Calculated properties

When LaPdCd$_{2}$(170) in Cmcm, orthorhombic is calculated with r2SCAN, the E$_{vac}$ − E$_{F}$ is 3.2 eV.

We ran r2SCAN on Rh$_{3}$Ir(211) in Pm$\bar{3}$m, cubic and found that its E$_{vac}$ − E$_{F}$ is 5.0 eV.

When the (100) surface of Ti5N2 in C2/c is calculated with r²SCAN+rVV10, the E$_{vac}$ − E$_{F}$ is 4.0 eV.

When NbRhSi(210) in Pnma, orthorhombic is calculated with r²SCAN+rVV10, the E$_{vac}$ − E$_{F}$ is 4.7 eV.

When the (101) surface of Ni3Ir2 in C2/m is calculated with r2SCAN, the E$_{vac}$ − E$_{F}$ is 4.5 eV.

We ran r2SCAN on A15 Ti$_{3}$Ir(210) and found that its E$_{vac}$ − E$_{F}$ is 4.0 eV.

When Y$_{8}$C$_{3}$O$_{2}$(310) in C2/m, monoclinic is calculated with LDA, the E$_{vac}$ − E$_{F}$ is 2.9 eV.

We ran r2SCAN on the (001) surface plane of Ta$_{2}$B (ditantalum boride) in I4/mcm, tetragonal and found that its E$_{vac}$ − E$_{F}$ is 5.1 eV.